First-principles data

| compound | system | theory | remark | ¹⁷O isotropic hyperfine coupling constant [MHz] | ¹⁷O hyperfine coupling A$_{xx}$ (smallest-magnitude principal value) [MHz] | ¹⁷O hyperfine principal value (intermediate in magnitude) [MHz] | largest-magnitude principal value of the ¹⁷O hyperfine tensor [MHz] |
|---|---|---|---|---|---|---|---|
| amorphous InGaZnO$_4$ quenched at 270 K/ps | O atom (neighbours Ga at 1.86 Å (which has 4 O), In at 2.11 Å (3 O), In at 2.22 Å (5 O); 4.03 Å from the defect) at an O vacancy holding one H (charge 0; as H on metal; the missing O was bonded to 2 In and 1 Ga; nearest metals In at 2.0 Å, In at 2.1 Å, Ga at 2.2 Å, Ga at 3.4 Å and In at 3.5 Å) | r2SCAN | not checked against measurements; a learned potential made the glass; the structure isn't a minimum in HSE06; this form is never the stable one in HSE06 | -31.7 | -22.5 | -22.7 | -49.9 |
| amorphous-phase Ga$_2$O$_3$ | O atom (neighbours Ga at 1.87 Å (which has 4 O), Ga at 1.88 Å (5 O), Ga at 1.99 Å (4 O); 2.6 Å from the defect) at an O vacancy holding one H (charge 0; as H on metal; the missing O was bonded to 3 Ga; nearest metals Ga at 1.5 Å, Ga at 1.7 Å, Ga at 2.7 Å, Ga at 2.8 Å and Ga at 3.4 Å) | HSE06 on r2SCAN geometries | not checked against measurements; a learned potential made the glass; this form is never the stable one in HSE06 | -70.5 | -62.7 | -62.9 | -85.9 |
| a-Ga-Zn-O (cation ratio Ga:Zn = 5:1) | O atom (neighbours Ga at 1.83 Å (which has 4 O), Ga at 1.97 Å (4 O), Zn at 2.01 Å (4 O); H at 2.08 Å; 2.08 Å from the defect) at interstitial H (charge 0; as unbonded H; nearest metals Zn at 2.4 Å, Ga at 2.6 Å, Ga at 2.7 Å, Ga at 2.7 Å and Ga at 2.8 Å) | HSE06 on r2SCAN geometries | a learned potential made the glass; this form is never the stable one in HSE06 | -65.0 | -45.0 | -46.0 | -104 |